| Compound | Symmetry | System | Method | Remark | Result |
|---|---|---|---|---|---|
| HfGe2O6 | No. 15 | O self-interstitial | HSE | further charges may be stable | double donor level (+/2+) above Ev 1.56 eV; double donor level (+/2+) below Ec 4.40 eV; donor level (0/+) above Ev 1.62 eV; donor level (0/+) below Ec 4.34 eV; transition level (2−/0) above Ev 3.39 eV; transition level (2−/0) below Ec 2.58 eV |
| BaP8 | P-1 | Ge on P's site, site 2i at 0.1 0.73 0.96 | HSE | - | donor level (0/+) above Ev 0.25 eV; donor level (0/+) below Ec 1.19 eV; acceptor level (−/0) above Ev 0.37 eV; acceptor level (−/0) below Ec 1.07 eV |
| barium vanadium fluoride BaV2F12 | No. 5 | (001) face, F termination above F and F, from the bulk band edges | r²SCAN+rVV10 | - | ionization potential (IP) 10.4 eV |
| zincblende boron nitride | - | Si-on-B substitution next to a B vacancy | HSE | - | donor level (0/+) above Ev 1.13 eV; donor level (0/+) below Ec 4.66 eV; acceptor level (−/0) above Ev 2.12 eV; acceptor level (−/0) below Ec 3.67 eV; double acceptor level (2−/−) above Ev 3.02 eV; double acceptor level (2−/−) below Ec 2.77 eV |
| Ba2Si3O8 (dibarium trisilicate) | No. 4 | P-on-Si substitution, Wyckoff site 2a, x = 0.15, y = 0.02, z = 0.39 | r²SCAN with HSE06 band edges | - | unpaired electron count at charge +1 0.00; unpaired electron count at charge 0 1; unpaired electron count at charge -1 0.00 |
| SrGeTeO6 | P312 | F on O's site | r²SCAN with HSE06 band edges | - | unpaired electron count at charge +1 0.00; unpaired electron count at charge 0 1; unpaired electron count at charge -1 0.00 |
| wurtzite AlN | P63mc | O on N's site next to Ti on Al's site | HSE | shallow levels aren't counted | most positive stable charge state 2 e; min. stable charge state -1 e |
| CdBr2 (cadmium dibromide) | No. 166 | - | r²SCAN+rVV10 | - | theoretical single-layer band gap 3.98 eV |
| Cu2CdSiSeS3 | No. 8 | N-on-Se substitution, under the most favorable growth conditions for the defect | r²SCAN with HSE06 band edges | further charges may be stable | midgap formation energy 2.62 eV |
| B1 lead monotelluride | - | Pb vacancy, under the most favorable growth conditions for the defect | r²SCAN+rVV10 with HSE06 band edges | further charges may be stable | E_f(q = +4, EF = E_VBM) 1.29 eV; E_f(q = +3, EF = E_VBM) 1.13 eV; E_f(q = +2, EF = E_VBM) 0.89 eV; E_f(q = +1, EF = E_VBM) 1.50 eV; E_f(q = -2, EF = E_VBM) 1.23 eV |
| gold scandium oxide Au3ScO6 | No. 2 | Cl-on-O substitution, 2i, frac. coords. 0.24 0.69 0.15, atomic μ fixed by the host's decomposition phases | r²SCAN with HSE06 band edges | - | midgap formation energy 2.57 eV |
| yttrium bismuth oxide YBiO3 | No. 62 | (100) face, 2 O termination above O | r²SCAN | - | theoretical Eg,surf 2.68 eV |